| compound | case | functional | remark | Gibbs energy barrier at 25 °C (largest rise from the reactants or any minimum reached first) [kJ/mol] | log10 of the Eyring rate per bond in s⁻¹ (25 °C, 1 mol/L of etchant) |
|---|---|---|---|---|---|
| aqueous cleavage of the Ga-N bond of Ga(OH)2(H2O)-NHGa(OH)2(H2O) (a cluster model of GaN) by H2O2 (keeping its O-O bond) | 3 further explicit waters, etchant at 1 mol/L, a path on which the metal first binds the new group | r2SCAN-D4/SMD//B3LYP-D4 | this method missed its lab check; the metal has fewer neighbors than in many solids, so may react far more easily than its film; the metal may hold too few waters; ωB97M-V's barriers on metals are below measured ones; forms with a further bridge, which can be much lower, were left out | 69.0 | 0.7 |